Relaxed structures from a DFT study of Sn on Nb's site at the 1/2⟨111⟩ screw dislocation in Nb (Im-3m)

They can include metastable forms and reference structures, such as a clean host or a free molecule. Learned potentials proposed many of the starting structures, and made any amorphous part.

The defect in the perfect supercell (Nb215Sn), relaxed in PBEsol with the first 36 atoms held:
216
Lattice="21.3781 0 -0.9448 12.0252 20.8283 0 0 0 8.5031" pbc="T T T"
Nb 8.017 9.257 0
Nb 12.025 11.571 0
Nb 24.05 13.886 0
Nb 20.042 16.2 0
Nb 10.689 9.257 0.945
Nb 6.681 11.571 0.945
Nb 18.706 13.886 0.945
Nb 22.714 16.2 0.945
Nb 9.353 6.943 1.89
Nb 9.353 11.571 1.89
Nb 21.378 13.886 1.89
Nb 21.378 18.514 1.89
Nb 8.017 9.257 2.834
Nb 12.025 11.571 2.834
Nb 24.05 13.886 2.834
Nb 20.042 16.2 2.834
Nb 10.689 9.257 3.779
Nb 6.681 11.571 3.779
Nb 18.706 13.886 3.779
Nb 22.714 16.2 3.779
Nb 9.353 6.943 4.724
Nb 9.353 11.571 4.724
Nb 21.378 13.886 4.724
Nb 21.378 18.514 4.724
Nb 8.017 9.257 5.669
Nb 12.025 11.571 5.669
Nb 24.05 13.886 5.669
Nb 20.042 16.2 5.669
Nb 10.689 9.257 6.614
Nb 6.681 11.571 6.614
Nb 18.706 13.886 6.614
Nb 22.714 16.2 6.614
Nb 9.353 6.943 7.558
Nb 9.353 11.571 7.558
Nb 21.378 13.886 7.558
Nb 21.378 18.514 7.558
Nb 8.017 0.001 -0.001
Nb 3.997 2.317 0
Nb 12.024 2.314 0.01
Sn 20.042 2.314 0
Nb 8.017 4.629 0
Nb 16.026 4.631 -0.002
Nb 4.013 6.947 0.001
Nb 12.023 6.943 0.001
Nb 20.042 6.951 0
Nb 16.033 9.261 -0.008
Nb 24.052 9.263 0.007
Nb 20.042 11.573 -0.001
Nb 8.018 13.882 0.001
Nb 16.033 13.885 -0.002
Nb 12.025 16.194 0.001
Nb 28.057 16.194 -0.006
Nb 16.037 18.514 0.002
Nb 24.049 18.513 0
Nb 28.052 20.824 0
Nb 10.689 0 0.945
Nb 6.682 2.315 0.935
Nb 14.708 2.312 0.945
Nb 2.679 4.633 0.945
Nb 10.689 4.628 0.946
Nb 6.682 6.944 0.945
Nb 14.694 6.943 0.943
Nb 22.709 6.936 0.944
Nb 18.706 9.263 0.944
Nb 14.698 11.572 0.947
Nb 22.713 11.575 0.944
Nb 10.689 13.883 0.946
Nb 26.723 13.885 0.946
Nb 10.689 18.506 0.945
Nb 18.708 18.514 0.944
Nb 26.718 18.51 0.944
Nb 14.705 20.825 0.947
Nb 18.671 4.691 0.965
Nb 14.698 16.196 0.953
Nb 30.692 20.766 0.975
Nb 21.373 0.009 1.881
Nb 1.407 2.313 1.914
Nb 9.355 2.315 1.89
Nb 17.386 2.314 1.878
Nb 5.347 4.633 1.886
Nb 13.36 4.629 1.89
Nb 21.373 4.619 1.877
Nb 17.352 6.974 1.905
Nb 5.347 9.259 1.89
Nb 13.361 9.258 1.888
Nb 21.378 9.263 1.889
Nb 17.37 11.574 1.889
Nb 25.387 11.573 1.888
Nb 13.361 13.883 1.889
Nb 9.355 16.193 1.889
Nb 17.371 16.199 1.891
Nb 25.384 16.198 1.889
Nb 13.357 18.523 1.888
Nb 29.377 18.477 1.906
Nb 17.374 20.825 1.888
Nb 25.385 20.825 1.891
Nb 8.02 -0.001 2.833
Nb 16.039 0.002 2.829
Nb 4.045 2.316 2.848
Nb 12.027 2.313 2.834
Nb 8.018 4.63 2.834
Nb 16.04 4.619 2.829
Nb 24.044 4.629 2.828
Nb 4.011 6.946 2.833
Nb 12.025 6.944 2.837
Nb 20.044 6.939 2.828
Nb 16.033 9.257 2.832
Nb 24.049 9.258 2.832
Nb 20.042 11.574 2.835
Nb 8.016 13.882 2.835
Nb 16.034 13.888 2.836
Nb 12.025 16.196 2.834
Nb 28.058 16.198 2.835
Nb 16.037 18.512 2.833
Nb 24.05 18.512 2.837
Nb 20.043 2.315 2.869
Nb 2.666 0 3.775
Nb 10.688 0 3.779
Nb 18.708 -0.001 3.796
Nb 6.683 2.314 3.777
Nb 14.69 2.311 3.782
Nb 10.688 4.629 3.779
Nb 18.706 4.628 3.795
Nb 6.681 6.945 3.78
Nb 14.694 6.939 3.783
Nb 22.719 6.953 3.778
Nb 18.71 9.26 3.781
Nb 14.696 11.575 3.781
Nb 22.715 11.575 3.778
Nb 10.688 13.883 3.779
Nb 26.721 13.881 3.779
Nb 14.699 16.202 3.779
Nb 10.692 18.517 3.773
Nb 18.707 18.514 3.781
Nb 26.719 18.514 3.786
Nb 1.335 2.315 4.738
Nb 9.353 2.314 4.724
Nb 17.371 2.313 4.71
Nb 5.341 4.634 4.726
Nb 13.363 4.632 4.721
Nb 21.375 4.63 4.708
Nb 17.366 6.951 4.722
Nb 5.346 9.26 4.723
Nb 13.359 9.259 4.723
Nb 21.372 9.262 4.719
Nb 17.369 11.573 4.726
Nb 25.388 11.576 4.724
Nb 13.362 13.884 4.722
Nb 9.359 16.194 4.729
Nb 17.372 16.198 4.725
Nb 25.385 16.197 4.725
Nb 13.365 18.506 4.727
Nb 29.39 18.503 4.725
Nb 17.368 20.825 4.728
Nb 25.39 20.823 4.722
Nb 20.041 2.314 5.634
Nb -0.001 0.001 5.653
Nb 8.018 0 5.669
Nb 16.04 0 5.676
Nb 4.016 2.317 5.666
Nb 12.023 2.314 5.672
Nb 8.018 4.629 5.669
Nb 16.04 4.628 5.673
Nb 24.045 4.626 5.675
Nb 4.012 6.943 5.663
Nb 12.024 6.943 5.667
Nb 20.039 6.94 5.676
Nb 16.032 9.255 5.67
Nb 24.051 9.259 5.668
Nb 20.042 11.574 5.669
Nb 8.016 13.882 5.67
Nb 16.035 13.882 5.668
Nb 12.022 16.197 5.667
Nb 28.061 16.199 5.671
Nb 16.037 18.517 5.665
Nb 24.05 18.512 5.668
Nb 32.065 18.518 5.675
Nb 2.666 0.009 6.62
Nb 10.687 -0.001 6.614
Nb 18.711 0.01 6.627
Nb 6.678 2.316 6.614
Nb 14.661 2.313 6.6
Nb 22.698 2.315 6.625
Nb 10.686 4.63 6.615
Nb 18.712 4.619 6.623
Nb 6.681 6.945 6.611
Nb 14.695 6.944 6.615
Nb 22.732 6.98 6.597
Nb 18.706 9.261 6.614
Nb 14.697 11.569 6.613
Nb 22.715 11.575 6.613
Nb 10.689 13.883 6.613
Nb 26.722 13.884 6.616
Nb 14.698 16.2 6.616
Nb 18.706 18.513 6.611
Nb 26.72 18.511 6.615
Nb 17.298 2.315 7.535
Nb 21.417 4.691 7.529
Nb 13.379 18.483 7.543
Nb 5.346 0 7.558
Nb 9.351 2.314 7.558
Nb 5.346 4.632 7.557
Nb 13.357 4.632 7.56
Nb 17.375 6.934 7.56
Nb 5.348 9.259 7.559
Nb 13.36 9.258 7.557
Nb 21.376 9.264 7.559
Nb 17.37 11.574 7.559
Nb 25.387 11.572 7.558
Nb 13.361 13.883 7.56
Nb 9.354 16.194 7.56
Nb 17.37 16.199 7.56
Nb 25.384 16.198 7.559
Nb 29.401 18.521 7.56
Nb 25.384 20.824 7.562
Nb 12.06 20.765 8.483
